formula & symmetry & functional & result \\
\hline
AgAuI2 & P63/mmc & r²SCAN & ⟨ε$_∞$⟩ 4.918; directionally averaged long-wavelength refractive index 2.217 \\
ordered Cs$_2$Se$_{0.5}$Te$_{0.5}$ & R$\bar{3}$m & HLE16 & ⟨ε$_∞$⟩ 2.839; directionally averaged long-wavelength refractive index 1.685; double refraction (n$_e$ − n$_o$) 0.003 \\